First-principles data

orthorhombic Zr6GeSi [Amm2]
functional: r2SCAN
remark: the magnetic order is undecided
magnetization M: 0.10 μB/atom

monoclinic Th2LaCaN4 [P2/m]
functional: r2SCAN
magnetization M: 0.00 μB/atom

Sr4Nd4Ga3AlO16 [C2]
functional: rev-vdW-DF2
remark: 4f moments left out
magnetization M: 0.00 μB/atom

trigonal Zn2Cd2PSe2Br [P-3m1]
functional: r2SCAN+rVV10
magnetization M: 0.00 μB/atom

rhombohedral Ru8Ta7CsGe2As4Te2 [R-3m]
functional: r2SCAN+rVV10
magnetization M: 0.00 μB/atom

Ni3(BO3)2 [Pnnm]
functional: HSE06
magnetization M: 0.00 μB/atom

tetragonal AgLa6Sb5 [I4/mmm]
functional: r2SCAN
remark: the magnetic order is undecided
magnetization M: 0.04 μB/atom

MgZr3C2N2 [P4/mmm]
functional: r2SCAN
magnetization M: 0.00 μB/atom